At the r²SCAN+rVV10 level, a free-standing (0001) film of 6 cation layers cut from wurtzite (P63mc) GaN (2×2 cell, with 1 × (N³⁻ added on the positive face and N³⁻ taken off on the negative face) per 35 Å² cell) (remark: not checked against measurements) shows a cation interlayer relaxation Δd_1,2 vs. bulk (counted from the P+ surface) of 0.6 %, a cation interlayer relaxation Δd_2,3 vs. bulk (counted from the P+ surface) of 0.0 %, a cation interlayer relaxation Δd_3,4 vs. bulk (counted from the P+ surface) of -0.1 %, a cation interlayer relaxation Δd_4,5 vs. bulk (counted from the P+ surface) of -0.1 % and a cation interlayer relaxation Δd_5,6 vs. bulk (counted from the P+ surface) of -0.1 %.
At the r²SCAN+rVV10 level, a freestanding (100)-oriented film of rocksalt ZnO (Fm-3m, 8 cation layers thick) (2×2 supercell, 2 H2O adsorbed on each surface per 36 Å² cell) (remark: not checked against measurements) shows a cation layer 1–2 spacing change vs. bulk (layer 1 at surface, avg. of both sides) of -0.1 %, a cation layer 2–3 spacing change vs. bulk (layer 1 at surface, avg. of both sides) of 0.2 %, a cation layer 3–4 spacing change vs. bulk (layer 1 at surface, avg. of both sides) of -0.2 % and a cation layer 4–5 spacing change vs. bulk (layer 1 at surface, avg. of both sides) of -0.1 %.